Task: estimate the r²SCAN result for tetragonal Zr4IrPt in P4/mcc.
Answer: electronic density of states at the Fermi level N(E_F) 1.05 per eV per atom

Q: What does r²SCAN give for tetragonal YMnFeB2 in I-4m2?
A: The electronic density of states at the Fermi level N(E_F) is 0.43 per eV per atom.